Simulation summary

r2SCAN+rVV10 predicts that MnNi2Bi (P-3m1) has a formation enthalpy of -0.14 eV atom⁻¹.
HSE06 hybrid DFT predicts that FeNaO2 (P3121) has a computed energy band gap of 4.62 eV.
r2SCAN meta-GGA gives Ni2CuSr4LiN4 (Fmmm) a formation enthalpy of -0.63 eV atom⁻¹.
r2SCAN meta-GGA gives Mn2CsP2 (I4/mmm) a ρ of 4.16 g cm⁻³, a formation energy ΔEcp relative to the most competing phases of -27 meV per atom, a cohesive energy of the solid of 3.46 eV atom⁻¹ and a DOS(EF) of 0.76 per eV per atom.
HSE06 hybrid DFT predicts that MoLaO3 (Pnma) has an average altermagnetic splitting ⟨ΔE⟩ from HSE06 of 0.015 eV.
r2SCAN+rVV10 gives MoSbS4 (P1) a volume per atom of 23.2 Å³ per atom.
r2SCAN meta-GGA predicts that WCs6As4 (P-43m) has a formation enthalpy of -0.35 eV atom⁻¹.
r2SCAN meta-GGA gives the (21-31) surface of Ca4RuO6 (R-3c) an E_surf of 1.26 J/m2.
r2SCAN+rVV10 predicts that TiSbTe4 (P2/c) has a net magnetization of 0.00 μB per atom.
r2SCAN meta-GGA gives NiLi5N2 (P6/mmm) a computed energy band gap of 0.00 eV.
r2SCAN+rVV10 gives the (321) surface of tetragonal InTe (I4/mcm) an E_surf of 0.35 J/m2.
r2SCAN meta-GGA predicts that InMo2Ti (P4/nmm) has a formation enthalpy of -0.11 eV atom⁻¹.
PET-MAD, harmonic, on a structure that the potential relaxed and DFT didn't gives Ag6TiLa (Pmm2) a lowest zone-center optical phonon frequency (MLIP, imaginary shown as negative) of -15 cm^-1, a MLIP highest zone-center phonon frequency without the non-analytical correction of 287 cm^-1, a minimum phonon frequency over cell-doubling q-points with a machine-learned interatomic potential (negative values denote imaginary frequencies) of -16 cm^-1, a most negative phonon frequency (MLIP, 0 if no imaginary modes) of -16 cm^-1 and a maximum phonon frequency (machine-learning potential) of 287 cm^-1.
r2SCAN meta-GGA gives MoYb2N4 (Pnma) a volume per atom of 14.6 Å³ per atom.
r2SCAN meta-GGA predicts that Mn2BaGe4As3 (Amm2) has a modulus of elasticity in shear of 26 GPa and a modulus of elasticity of 67 GPa.
r2SCAN meta-GGA predicts that VInNdN3 (Cmcm) (remark: 4f moments left out) has a net magnetization of 0.00 μB per atom.